Computed values

| compound | case | method | remark | lattice thermal conductivity at 300 K for a defect concentration of 1 × 10¹⁷ cm⁻³ [W/mK] | lattice thermal conductivity at 300 K for a defect concentration of 1 × 10¹⁸ cm⁻³ [W/mK] | phonon contribution to the thermal conductivity at 300 K with 1 × 10¹⁹ defects per cm³ [W/mK] | 300 K lattice thermal conductivity at a defect density of 1E20 cm-3 [W/mK] |
|---|---|---|---|---|---|---|---|
| 4H-SiC | Ge substitutional on C (GeC), 4H structure, uncharged defect at the h site of the C sublattice, mean over all directions | HSE06 (partly with r2SCAN force constants) + T-matrix and Boltzmann transport | the same calculation in r2SCAN missed its lab check | 468 | 444 | 349 | 190 |